Relaxed structures from a DFT study of an N dangling bond (backed by two Ga and one Al) near the interface of Si3N4 on the polar faces of Al0.25Ga0.75N

They can include metastable forms and reference structures, such as a clean host or a free molecule. Learned potentials proposed many of the starting structures, and made any amorphous part.

A reaction's end (Al20Ga55H21N146Si50), relaxed in r2SCAN:
292
Lattice="11.4786 0 0 -0.4415 11.4701 0 -0.3003 -0.2072 23.7841" pbc="T T T"
H 7.275 10.318 0.016
N 10.197 1.202 0.472
N 0.042 6.633 0.537
N 9.174 4.409 0.678
N 6.99 1.981 0.778
N 3.832 2.717 0.832
N 0.749 3.523 0.836
N 6.09 5.028 0.765
N 2.126 8.899 0.834
N 10.563 9.682 0.815
N 4.304 11.081 0.774
N 1.636 0.418 0.94
N 3.102 5.807 0.94
N 8.304 7.372 0.914
N 5.244 8.043 0.904
N 7.469 10.424 1.001
Ga 8.742 2.499 1.238
Ga 10.14 7.859 1.326
Al 9.251 10.97 1.308
Ga 6.536 0.279 1.419
Ga 3.359 0.895 1.433
Al 0.405 1.68 1.351
Ga 5.688 3.189 1.393
Ga 10.951 4.874 1.396
Ga 7.835 5.573 1.442
Al 4.763 6.271 1.445
Ga 1.792 7.05 1.369
Al 0.84 10.189 1.407
Ga 2.579 4.099 1.452
Ga 6.987 8.634 1.537
Ga 3.902 9.332 1.49
N 8.79 2.516 3.248
N 9.228 10.938 3.226
N 0.358 1.756 3.266
N 10.965 4.847 3.308
N 10.103 7.843 3.286
N 0.861 10.077 3.318
N 6.527 0.207 3.366
N 3.491 0.956 3.379
N 5.662 3.322 3.352
N 2.576 4.058 3.4
N 7.825 5.548 3.364
N 4.824 6.33 3.367
N 1.736 7.113 3.366
N 6.948 8.614 3.445
N 3.897 9.321 3.415
Ga 1.684 0.446 3.915
Ga 10.098 1.243 3.937
Ga 6.997 2.014 3.927
Ga 9.202 4.287 3.947
Al 3.042 5.83 3.92
Ga 10.547 9.65 3.925
Ga 3.903 2.755 3.983
Ga 0.805 3.519 3.962
Al 6.087 5.057 3.969
Ga -0.033 6.61 3.987
Ga 8.332 7.344 3.972
Al 5.216 8.079 4.009
Al 2.137 8.857 3.991
Ga 7.456 10.435 3.963
Ga 4.344 11.145 4.029
N 2.998 5.845 5.846
N 1.693 0.461 5.888
N 10.097 1.228 5.89
N 6.988 1.958 5.898
N 3.895 2.751 5.926
N 0.775 3.545 5.917
N 9.253 4.3 5.897
N 6.106 5.043 5.854
N -0.031 6.559 5.938
N 8.336 7.36 5.908
N 5.191 8.13 5.888
N 2.164 8.853 5.893
N 10.536 9.652 5.876
N 7.423 10.456 5.916
N 4.369 11.13 5.981
Al 6.548 0.214 6.527
Ga 8.762 2.499 6.509
Ga 5.669 3.259 6.53
Ga 2.569 4.052 6.52
Al 10.983 4.802 6.519
Ga 7.874 5.558 6.494
Ga 4.774 6.32 6.514
Al 1.721 7.096 6.489
Ga 10.114 7.874 6.528
Ga 6.977 8.644 6.5
Al 3.893 9.366 6.52
Ga 0.832 10.146 6.546
Ga 9.211 10.916 6.538
Ga 3.453 0.964 6.559
Ga 0.385 1.738 6.555
N 6.537 0.216 8.431
N 10.992 4.791 8.415
N 7.827 5.553 8.429
N 1.727 7.096 8.378
N 6.946 8.626 8.444
N 3.922 9.329 8.41
N 3.422 1.002 8.523
N 0.418 1.7 8.526
N 8.758 2.502 8.451
N 5.631 3.284 8.489
N 2.611 4.007 8.481
N 4.828 6.315 8.473
N 10.107 7.911 8.47
N 0.847 10.192 8.519
N 9.213 10.915 8.49
Ga 9.2 4.312 9.027
Al 6.107 5.033 9.048
Ga -0.038 6.603 9.024
Ga 8.315 7.36 9.012
Al 5.222 8.091 9.027
Ga 10.088 1.235 9.108
Ga 6.981 1.998 9.09
Al 3.899 2.757 9.101
Ga 0.842 3.517 9.13
Ga 3.021 5.815 9.088
Ga 2.154 8.858 9.11
Ga 7.428 10.408 9.081
Ga 4.31 11.134 9.063
Al 1.718 0.454 9.167
Ga 10.56 9.693 9.187
N 9.194 4.313 10.95
N 6.128 5.002 10.942
N -0.017 6.643 10.947
N 8.343 7.381 10.921
N 5.21 8.087 10.913
N 3.902 2.765 11
N 2.965 5.842 11.035
N 7.431 10.411 11.043
N 4.263 11.049 11.003
N 1.687 0.454 11.092
N 10.069 1.296 11.052
N 7.039 1.981 11.061
N 0.818 3.495 11.13
N 2.179 8.806 11.078
N 10.558 9.755 11.207
Ga 10.967 4.867 11.525
Ga 6.465 0.167 11.588
Al 8.786 2.579 11.577
Ga 5.67 3.23 11.629
Ga 7.86 5.621 11.581
Ga 4.783 6.273 11.554
Ga 10.098 7.901 11.6
Ga 6.983 8.596 11.56
Al 3.928 9.268 11.605
Ga 3.476 0.969 11.709
Al 0.352 1.707 11.653
Al 1.669 7.071 11.674
Ga 2.604 4.058 11.781
Ga 9.131 11.025 11.754
Ga 0.943 10.117 11.867
H 0.228 1.509 13.231
H 3.723 1.126 13.287
N 6.092 0.009 13.419
N 8.941 2.946 13.384
N 6.978 8.284 13.448
N 10.791 5.202 13.451
N 8.072 5.772 13.496
N 5.005 6.112 13.452
N 1.393 7.152 13.546
N 9.99 7.819 13.494
N 4.056 8.695 13.554
N 5.574 3.143 13.724
N 2.951 4.277 13.655
N 9.02 -0.003 13.801
N 1.572 9.833 13.813
H 6.547 3.394 13.94
H -0.018 4.535 13.87
Si 9.146 4.567 13.933
H 4.259 9.629 13.948
Si 8.393 7.417 14.004
Si 5.487 7.62 14.041
Si -0.215 6.842 14.114
Si 4.554 4.658 14.21
H 0.442 2.651 14.292
Si 2.381 8.345 14.314
Si 5.602 1.344 14.445
H 9.319 10.972 14.353
Si 6.955 11.184 14.483
Si 8.837 1.722 14.564
N 0.549 3.39 15.001
N 7.258 1.386 15.143
Si 2.171 3.9 15.117
Si 0.893 10.605 15.107
N 1.522 0.807 15.375
N 10.667 10.649 15.531
N 9.2 4.322 15.601
N 3.368 2.74 15.706
N 8.462 7.858 15.712
N 4.655 0.465 15.768
N 10.092 1.837 15.768
N 5.686 7.657 15.753
N 6.586 10.178 15.787
N 4.707 4.838 15.942
N -0.385 6.794 15.867
Si 10.614 3.459 16.026
N 2.804 8.047 16.005
Si -0.104 0.809 16.134
Si 3.02 1.179 16.141
H 9.04 5.115 16.207
N 1.947 5.255 16.244
Si 7.033 8.59 16.294
Si 9.803 7.586 16.748
Si 4.368 7.93 16.746
N 1.281 10.024 16.749
Si 4.537 3.347 16.837
Si 5.265 10.866 16.776
H 6.423 2.069 16.923
Si 0.497 5.753 17.003
Si 3.441 5.396 17.051
Si -0.37 10.2 17.151
N 4.241 9.577 17.385
N 11.071 4.21 17.467
Si 2.505 9.166 17.451
N 5.696 2.37 17.579
H 6.809 6.046 17.691
N 2.592 1.353 17.789
N 10.296 8.917 17.793
N -0.149 0.317 17.86
N 9.396 6.435 17.941
N 6.851 0.123 18.03
N 4.052 6.703 17.951
N 7.081 8.768 18.008
N 3.49 4.007 18.052
H 2.033 0.617 18.194
N 0.604 6.747 18.441
H 8.747 2.139 18.495
Si 7.925 5.993 18.647
Si 7.369 10.361 18.735
Si 2.667 2.735 18.791
Si 10.059 3.887 18.906
Si 5.915 1.28 19.008
N 9.64 2.206 18.978
N 8.352 4.429 19.195
Si 10.565 6.513 19.224
N 2.104 8.85 19.189
Si 10.358 0.685 19.276
N 8.975 10.672 19.361
Si 10.108 9.297 19.496
Si 6.498 8.126 19.572
Si 4.271 6.28 19.674
N 4.976 -0.059 19.809
N 1.291 3.029 19.82
Si 1.603 7.269 19.794
N 10.926 4.979 19.932
N 3.804 2.308 19.982
N 5.422 4.907 20.017
N 2.562 5.861 20.129
N 7.496 6.863 20.101
N 4.891 7.925 20.125
N 6.395 2.48 20.23
N 9.899 7.771 20.171
N 6.636 9.756 20.173
Si 7.108 4.048 20.293
N 2.138 0.321 20.364
Si 1.715 10.065 20.434
Si 1.121 4.655 20.468
N -0.031 9.89 20.452
Si 3.771 0.746 20.65
Si 4.89 3.374 20.61
Si 4.779 9.739 20.656
Si 1.123 1.598 20.907
N 10.983 0.937 20.996
H -0.391 10.703 20.968
Si 8.693 7.375 21.323
N 0.704 7.371 21.416
H 0.163 8.235 21.374
N 3.135 9.879 21.529
Si 7.258 10.096 21.771
N 8.364 0.285 22.015
N 7.346 4.324 22.033
N 0.773 4.831 22.182
N 9.545 6.032 22.216
N 8.204 8.749 22.175
H 7.56 0.831 22.349
N 4.069 0.944 22.329
N 4.506 3.651 22.268
N 5.528 10.15 22.261
Si 9.804 1.258 22.372
N 1.665 2.298 22.394
N 10.106 3.038 22.376
H 5.468 6.145 22.393
Si -0.163 6.244 22.5
Si 8.956 4.407 22.687
Si 5.763 4.754 22.795
Si 4.046 10.83 22.808
Si 3.42 2.416 22.895
Si 0.368 3.352 22.896
H 1.901 8.672 23.597
H 10.211 9.452 23.574
H 7.946 7.322 23.687
H 4.974 7.894 23.667

A reaction's end (Al20Ga55H21N146Si50), relaxed in r2SCAN:
292
Lattice="11.4786 0 0 -0.4415 11.4701 0 -0.3003 -0.2072 23.7841" pbc="T T T"
H 7.333 10.319 0.026
N 10.21 1.2 0.474
N 0.056 6.631 0.53
N 9.188 4.412 0.679
N 7.007 1.98 0.776
N 3.845 2.712 0.839
N 0.762 3.523 0.839
N 6.103 5.022 0.769
N 10.587 9.687 0.825
N 4.342 11.102 0.813
N 3.117 5.81 0.937
N 8.326 7.376 0.925
N 5.27 8.046 0.923
N 2.154 8.918 0.854
N 1.652 0.422 0.952
N 7.497 10.426 1.015
Ga 8.754 2.506 1.252
Ga 1.843 7.134 1.317
Ga 10.172 7.868 1.334
Al 9.283 10.964 1.328
Al 0.424 1.677 1.364
Ga 5.703 3.185 1.407
Ga 10.975 4.89 1.401
Ga 7.851 5.58 1.448
Al 0.914 10.152 1.384
Ga 6.571 0.281 1.452
Ga 3.365 0.893 1.465
Ga 2.592 4.116 1.461
Al 4.772 6.278 1.455
Ga 3.854 9.31 1.484
Ga 7.001 8.634 1.554
N 9.241 10.944 3.241
N 0.367 1.764 3.276
N 8.802 2.52 3.255
N 10.976 4.85 3.31
N 10.121 7.847 3.293
N 0.864 10.099 3.338
N 6.55 0.214 3.387
N 3.506 0.959 3.401
N 5.677 3.323 3.36
N 2.59 4.057 3.406
N 7.838 5.551 3.369
N 4.839 6.332 3.375
N 1.751 7.101 3.381
N 3.933 9.331 3.439
N 6.97 8.617 3.46
Ga 1.691 0.445 3.923
Ga 10.111 1.246 3.946
Ga 7.013 2.02 3.943
Al 3.049 5.837 3.922
Ga 10.57 9.657 3.93
Ga 3.914 2.758 3.993
Ga 0.817 3.525 3.965
Ga 9.217 4.293 3.95
Al 6.099 5.062 3.975
Ga -0.006 6.616 3.986
Ga 8.354 7.347 3.977
Al 5.231 8.086 4.016
Al 2.152 8.86 3.954
Ga 7.475 10.436 3.978
Ga 4.36 11.139 4.037
N 1.704 0.469 5.901
N 10.107 1.232 5.899
N 7 1.963 5.911
N 3.907 2.756 5.936
N 0.785 3.549 5.923
N 9.264 4.303 5.902
N 6.119 5.044 5.861
N 3.013 5.844 5.854
N -0.023 6.561 5.944
N 8.348 7.362 5.915
N 5.207 8.129 5.899
N 2.175 8.858 5.886
N 10.544 9.655 5.887
N 7.434 10.459 5.929
N 4.382 11.136 5.994
Al 6.558 0.216 6.534
Ga 8.774 2.504 6.515
Ga 5.68 3.264 6.535
Ga 2.58 4.057 6.522
Al 10.993 4.808 6.521
Ga 7.885 5.561 6.495
Ga 4.785 6.322 6.515
Al 1.732 7.103 6.477
Ga 10.126 7.876 6.529
Ga 6.989 8.644 6.503
Al 3.9 9.367 6.511
Ga 0.847 10.146 6.538
Ga 9.224 10.919 6.543
Ga 3.464 0.968 6.562
Ga 0.397 1.743 6.559
N 6.545 0.218 8.439
N 10.998 4.793 8.42
N 7.834 5.556 8.434
N 1.733 7.1 8.375
N 3.929 9.332 8.41
N 3.43 1.006 8.53
N 0.425 1.704 8.535
N 8.765 2.505 8.459
N 5.639 3.287 8.496
N 2.618 4.009 8.487
N 4.835 6.317 8.478
N 10.113 7.914 8.475
N 6.953 8.628 8.45
N 0.855 10.197 8.523
N 9.22 10.919 8.498
Ga 9.206 4.315 9.027
Al 6.114 5.036 9.047
Ga -0.031 6.607 9.02
Ga 8.323 7.363 9.011
Al 5.228 8.094 9.022
Ga 10.095 1.239 9.109
Ga 6.988 2 9.091
Al 3.905 2.76 9.1
Ga 0.848 3.521 9.129
Ga 3.026 5.819 9.082
Ga 2.16 8.86 9.103
Ga 7.436 10.409 9.079
Ga 4.315 11.136 9.057
Al 1.726 0.457 9.167
Ga 10.569 9.696 9.182
N 6.131 5.006 10.942
N -0.016 6.645 10.947
N 8.345 7.384 10.923
N 5.213 8.091 10.913
N 3.906 2.769 11.003
N 9.196 4.314 10.952
N 2.966 5.845 11.034
N 7.435 10.412 11.044
N 4.265 11.051 11.003
N 1.697 0.461 11.103
N 10.073 1.298 11.057
N 7.041 1.981 11.066
N 0.819 3.499 11.133
N 2.181 8.808 11.077
N 10.563 9.758 11.208
Ga 10.968 4.87 11.519
Ga 4.784 6.276 11.546
Ga 6.469 0.165 11.583
Al 8.788 2.58 11.576
Ga 5.675 3.236 11.625
Ga 7.863 5.623 11.575
Ga 10.1 7.905 11.596
Ga 6.984 8.599 11.557
Al 3.929 9.27 11.598
Ga 3.489 0.974 11.7
Al 0.355 1.712 11.653
Al 1.67 7.073 11.668
Ga 9.134 11.027 11.748
Ga 2.603 4.063 11.772
Ga 0.945 10.12 11.857
H 0.228 1.515 13.232
H 3.798 1.15 13.294
N 6.083 -0.012 13.413
N 8.933 2.946 13.385
N 10.785 5.203 13.448
N 4.999 6.113 13.449
N 6.971 8.287 13.449
N 8.066 5.773 13.495
N 1.387 7.152 13.544
N 9.984 7.822 13.493
N 4.05 8.694 13.553
N 5.567 3.149 13.719
N 2.944 4.276 13.651
N 9.006 0.001 13.803
N 1.57 9.834 13.813
H 6.538 3.392 13.947
H -0.024 4.537 13.864
Si 9.138 4.568 13.928
H 4.255 9.631 13.941
Si 8.386 7.417 13.998
Si 5.481 7.621 14.035
Si -0.223 6.842 14.106
Si 4.548 4.658 14.2
H 0.43 2.65 14.28
Si 2.376 8.345 14.305
Si 5.564 1.333 14.412
H 9.305 10.975 14.351
Si 6.942 11.185 14.481
Si 8.814 1.722 14.561
N 0.539 3.382 14.997
N 7.23 1.386 15.132
Si 2.16 3.897 15.107
Si 0.879 10.601 15.101
N 1.507 0.802 15.375
N 10.652 10.646 15.524
N 9.191 4.321 15.598
N 3.355 2.735 15.701
N 8.45 7.854 15.71
N 4.634 0.455 15.76
N 10.073 1.834 15.769
N 5.677 7.657 15.751
N 6.578 10.182 15.794
N 4.696 4.838 15.937
N -0.397 6.787 15.861
Si 10.602 3.453 16.017
N 2.796 8.044 16.001
Si -0.121 0.806 16.126
Si 3.007 1.174 16.135
H 9.035 5.116 16.203
N 1.937 5.253 16.235
Si 7.023 8.589 16.289
Si 9.79 7.574 16.739
Si 4.36 7.928 16.742
N 1.262 10.015 16.745
Si 4.523 3.348 16.824
Si 5.244 10.863 16.765
H 6.394 2.052 16.913
Si 3.429 5.398 17.041
Si 0.485 5.745 16.99
Si -0.389 10.194 17.141
Si 2.494 9.162 17.432
N 4.227 9.574 17.385
N 11.065 4.2 17.46
N 5.673 2.363 17.573
H 6.799 6.039 17.687
N 2.574 1.342 17.787
N 10.273 8.912 17.78
N -0.158 0.31 17.858
N 9.387 6.425 17.937
N 4.043 6.703 17.948
N 6.806 0.119 18.042
N 3.476 4.007 18.043
N 7.066 8.769 18.008
H 1.948 0.638 18.15
N 0.591 6.742 18.426
H 8.742 2.133 18.486
Si 7.916 5.98 18.643
Si 7.346 10.365 18.726
Si 2.653 2.734 18.772
Si 10.053 3.88 18.898
Si 5.882 1.289 19.006
N 9.631 2.2 18.976
N 8.346 4.419 19.191
Si 10.557 6.503 19.221
N 2.087 8.846 19.182
Si 10.348 0.681 19.273
N 8.95 10.674 19.346
Si 10.064 9.285 19.472
Si 6.5 8.117 19.568
Si 4.263 6.271 19.666
N 4.934 -0.108 19.839
N 1.3 3.011 19.828
Si 1.583 7.251 19.774
N 3.831 2.301 19.935
N 10.925 4.966 19.922
N 5.417 4.903 20.009
N 2.556 5.855 20.117
N 7.487 6.853 20.097
N 4.883 7.933 20.126
N 6.389 2.469 20.23
N 9.884 7.764 20.162
N 6.632 9.755 20.175
Si 7.115 4.033 20.301
N 2.15 0.297 20.386
N -0.08 9.9 20.414
Si 1.633 10.059 20.378
Si 1.113 4.643 20.471
Si 3.766 0.779 20.635
Si 4.891 3.379 20.609
Si 4.826 9.745 20.632
Si 1.115 1.585 20.92
H -0.438 10.705 20.949
N 10.979 0.925 20.996
Si 8.691 7.359 21.324
N 0.702 7.362 21.382
H 0.155 8.222 21.36
N 3.067 9.764 21.598
Si 7.266 10.091 21.779
N 8.361 0.276 22.026
N 7.349 4.313 22.033
H 2.947 8.836 22.016
N 0.774 4.825 22.178
N 9.55 6.024 22.205
N 8.196 8.738 22.163
N 4.055 0.917 22.313
N 4.504 3.627 22.263
N 5.504 10.136 22.252
H 7.566 0.816 22.394
Si 9.807 1.252 22.398
N 1.67 2.29 22.394
N 10.112 3.031 22.375
H 5.459 6.119 22.385
Si -0.152 6.246 22.514
Si 8.963 4.402 22.694
Si 5.764 4.737 22.809
Si 3.416 2.401 22.914
Si 0.373 3.35 22.907
Si 4.086 10.859 22.883
H 10.258 9.459 23.585
H 7.964 7.323 23.7
H 5.003 7.886 23.687

A reaction's end (Al20Ga55H21N146Si50), relaxed in HSE06:
292
Lattice="11.4786 0 0 -0.4415 11.4701 0 -0.3003 -0.2072 23.7841" pbc="T T T"
H 7.299 10.316 0.018
N 10.199 1.203 0.471
N 0.04 6.633 0.531
N 9.174 4.411 0.675
N 6.992 1.982 0.798
N 3.832 2.716 0.829
N 0.752 3.524 0.833
N 6.09 5.028 0.762
N 2.124 8.901 0.844
N 10.564 9.683 0.826
N 4.306 11.077 0.768
N 8.306 7.374 0.917
N 5.245 8.043 0.913
N 1.637 0.417 0.956
N 3.101 5.808 0.96
N 7.473 10.422 1.005
Ga 8.744 2.5 1.24
Ga 10.141 7.859 1.332
Al 9.253 10.971 1.318
Ga 6.539 0.275 1.419
Ga 3.364 0.895 1.433
Al 0.406 1.68 1.354
Ga 5.688 3.192 1.394
Ga 10.953 4.874 1.391
Ga 7.834 5.575 1.44
Ga 1.788 7.052 1.372
Al 0.84 10.191 1.422
Ga 2.58 4.096 1.455
Al 4.764 6.269 1.452
Ga 6.989 8.632 1.542
Ga 3.901 9.33 1.494
N 8.793 2.516 3.25
N 9.229 10.938 3.235
N 0.359 1.757 3.27
N 10.965 4.848 3.305
N 10.103 7.842 3.292
N 0.862 10.076 3.329
N 6.528 0.205 3.368
N 3.495 0.956 3.38
N 5.662 3.322 3.354
N 2.576 4.055 3.402
N 7.826 5.548 3.363
N 4.827 6.329 3.373
N 1.733 7.113 3.369
N 3.898 9.322 3.419
N 6.949 8.614 3.45
Ga 1.688 0.448 3.913
Ga 10.099 1.243 3.939
Ga 6.999 2.014 3.924
Ga 9.204 4.287 3.948
Al 3.042 5.83 3.917
Ga 10.548 9.648 3.93
Ga 3.904 2.756 3.986
Ga 0.804 3.522 3.962
Al 6.089 5.056 3.972
Ga -0.033 6.608 3.99
Ga 8.331 7.342 3.976
Al 5.217 8.079 4.013
Al 2.14 8.854 3.996
Ga 7.454 10.435 3.968
Ga 4.346 11.144 4.032
N 3 5.843 5.845
N 1.695 0.461 5.888
N 10.098 1.227 5.892
N 6.989 1.958 5.897
N 3.896 2.75 5.927
N 0.775 3.544 5.917
N 9.253 4.3 5.898
N 6.108 5.042 5.857
N -0.031 6.558 5.94
N 8.336 7.36 5.912
N 5.193 8.129 5.892
N 2.165 8.852 5.897
N 10.536 9.651 5.881
N 7.423 10.455 5.919
N 4.369 11.129 5.983
Al 6.549 0.213 6.529
Ga 8.762 2.498 6.51
Ga 5.669 3.258 6.53
Ga 2.57 4.051 6.519
Al 10.983 4.801 6.521
Ga 7.874 5.557 6.495
Ga 4.774 6.319 6.513
Al 1.723 7.093 6.488
Ga 10.114 7.873 6.532
Ga 6.977 8.644 6.503
Al 3.896 9.364 6.521
Ga 0.833 10.146 6.545
Ga 9.212 10.916 6.541
Ga 3.454 0.964 6.561
Ga 0.386 1.737 6.554
N 6.538 0.215 8.434
N 10.992 4.789 8.417
N 7.828 5.552 8.431
N 1.727 7.094 8.379
N 6.946 8.625 8.447
N 3.923 9.328 8.411
N 3.424 0.999 8.523
N 0.418 1.699 8.525
N 8.758 2.501 8.452
N 5.632 3.283 8.488
N 2.612 4.006 8.479
N 4.827 6.314 8.472
N 10.106 7.909 8.473
N 0.847 10.189 8.518
N 9.212 10.913 8.493
Ga 9.199 4.309 9.026
Al 6.107 5.032 9.049
Ga -0.038 6.601 9.023
Ga 8.314 7.358 9.014
Al 5.223 8.088 9.027
Ga 10.088 1.234 9.106
Ga 6.981 1.998 9.089
Al 3.898 2.757 9.1
Ga 0.844 3.514 9.128
Ga 3.022 5.813 9.088
Ga 2.155 8.856 9.107
Ga 7.427 10.407 9.083
Ga 4.311 11.132 9.062
Al 1.718 0.452 9.164
Ga 10.56 9.692 9.188
N 6.128 4.999 10.943
N -0.018 6.64 10.947
N 8.342 7.379 10.922
N 5.211 8.083 10.915
N 10.068 1.294 11.049
N 3.902 2.764 11
N 9.195 4.311 10.95
N 2.964 5.84 11.035
N 7.43 10.409 11.047
N 4.266 11.045 11.002
N 1.687 0.45 11.087
N 7.038 1.979 11.06
N 0.82 3.495 11.124
N 2.177 8.805 11.075
N 10.557 9.752 11.208
Ga 10.968 4.863 11.524
Ga 6.465 0.166 11.591
Al 0.354 1.707 11.643
Al 8.786 2.577 11.575
Ga 5.669 3.227 11.626
Ga 7.861 5.617 11.579
Ga 4.782 6.269 11.556
Ga 10.097 7.897 11.601
Ga 6.982 8.593 11.563
Al 3.926 9.262 11.598
Ga 3.475 0.964 11.702
Al 1.668 7.07 11.674
Ga 2.604 4.056 11.78
Ga 9.131 11.025 11.751
Ga 0.942 10.115 11.863
H 0.238 1.507 13.222
H 3.708 1.119 13.284
N 6.096 0.025 13.424
N 8.943 2.944 13.381
N 6.974 8.273 13.45
N 10.796 5.197 13.451
N 8.076 5.765 13.494
N 5.008 6.101 13.453
N 1.386 7.155 13.546
N 9.985 7.81 13.493
N 4.053 8.685 13.552
N 5.57 3.138 13.731
N 2.948 4.279 13.657
N 9.02 0.004 13.806
N 1.57 9.832 13.813
H 6.54 3.392 13.945
H -0.019 4.532 13.874
Si 9.152 4.563 13.927
H 4.259 9.618 13.943
Si 8.39 7.407 14.005
Si 5.484 7.611 14.04
Si -0.22 6.838 14.112
Si 4.548 4.651 14.214
H 0.452 2.649 14.305
Si 2.378 8.346 14.312
H 9.317 10.982 14.358
Si 5.61 1.354 14.454
Si 6.955 11.195 14.488
Si 8.842 1.726 14.565
N 0.555 3.39 15.008
N 7.263 1.391 15.15
Si 2.173 3.907 15.123
Si 0.898 10.606 15.109
N 1.528 0.807 15.379
N 10.674 10.655 15.529
N 9.204 4.316 15.594
N 3.369 2.747 15.706
N 8.458 7.854 15.712
N 4.66 0.478 15.769
N 10.102 1.84 15.764
N 5.684 7.657 15.751
N 6.585 10.182 15.786
N 4.697 4.839 15.946
N -0.392 6.789 15.864
Si 10.617 3.461 16.023
N 2.804 8.049 16.003
Si -0.095 0.811 16.134
Si 3.025 1.186 16.142
H 9.038 5.105 16.201
N 1.941 5.256 16.252
Si 7.03 8.592 16.288
Si 9.801 7.583 16.746
Si 4.368 7.934 16.744
N 1.28 10.024 16.746
Si 4.53 3.35 16.841
Si 5.267 10.871 16.775
H 6.41 2.061 16.925
Si 0.486 5.753 17.004
Si 3.434 5.4 17.054
Si -0.369 10.201 17.148
Si 2.506 9.164 17.444
N 4.238 9.581 17.374
N 11.064 4.217 17.466
N 5.685 2.366 17.579
H 6.808 6.056 17.696
N 2.589 1.363 17.787
N 10.294 8.917 17.785
N -0.147 0.317 17.857
N 9.399 6.434 17.942
N 4.048 6.708 17.949
N 6.84 0.126 18.03
N 7.076 8.774 18.003
N 3.492 4.012 18.06
H 2.028 0.628 18.188
N 0.6 6.75 18.437
H 8.745 2.147 18.521
Si 7.928 5.998 18.65
Si 7.363 10.366 18.728
Si 2.672 2.737 18.795
Si 10.06 3.895 18.904
Si 5.9 1.286 19.008
N 9.649 2.214 18.976
N 8.354 4.435 19.199
Si 10.566 6.518 19.226
N 2.107 8.849 19.181
Si 10.362 0.689 19.273
N 8.973 10.677 19.35
Si 10.104 9.302 19.484
Si 6.498 8.13 19.566
Si 4.269 6.284 19.669
N 4.978 -0.059 19.809
N 1.3 3.036 19.824
Si 1.6 7.27 19.784
N 10.93 4.983 19.931
N 3.813 2.299 19.979
N 5.42 4.912 20.027
N 2.56 5.866 20.124
N 7.495 6.866 20.099
N 4.891 7.931 20.117
N 6.394 2.49 20.223
N 9.893 7.78 20.168
N 6.637 9.758 20.168
Si 7.103 4.06 20.293
N 2.136 0.324 20.357
N -0.029 9.894 20.432
Si 1.716 10.067 20.419
Si 1.124 4.663 20.466
Si 4.892 3.373 20.611
Si 4.781 9.746 20.649
Si 3.769 0.737 20.652
Si 1.127 1.604 20.904
H -0.386 10.707 20.947
N 10.987 0.939 20.996
Si 8.689 7.378 21.318
H 0.145 8.224 21.345
N 0.692 7.365 21.396
N 3.139 9.893 21.514
Si 7.259 10.095 21.766
N 8.372 0.279 22.018
N 7.346 4.327 22.032
N 0.771 4.831 22.18
N 9.543 6.032 22.211
N 8.196 8.745 22.174
H 7.566 0.832 22.325
N 4.065 0.943 22.33
N 4.506 3.646 22.267
N 5.529 10.152 22.251
Si 9.81 1.256 22.375
N 1.665 2.299 22.393
N 10.107 3.036 22.381
H 5.463 6.142 22.393
Si -0.17 6.241 22.49
Si 8.956 4.408 22.686
Si 5.761 4.752 22.791
Si 4.05 10.83 22.802
Si 3.42 2.414 22.892
Si 0.367 3.351 22.893
H 1.893 8.683 23.608
H 10.216 9.459 23.588
H 7.953 7.329 23.692
H 4.975 7.887 23.678
